strontium ruthenium aluminum oxide (Sr<sub>2</sub>RuAlO<sub>6</sub>) [Fm-3m] | rSCAN (remark: not the ground state) | net spin moment 0.30 μB/atom
intermetallic Ni<sub>3</sub>Sn<sub>2</sub>Bi [Cmcm] | PET-OMat-S (machine-learned potential) | cell volume per atom 18.1 Å^3/atom
SbTeSe3 [P21/m], at 3 GPa | r2SCAN (remark: doubtful: the cell's symmetry or starting geometry may have kept it from a lower structure) | density of states N(E) averaged over approximately E<sub>F</sub> ± 0.2 eV 0.335 states/eV per atom
MgFeC<sub>2</sub>O<sub>6</sub> [R-3] | MACE-MPA-0 (machine-learned potential) | min. optical phonon freq. at Γ (imag. as negative) 163.6 cm⁻¹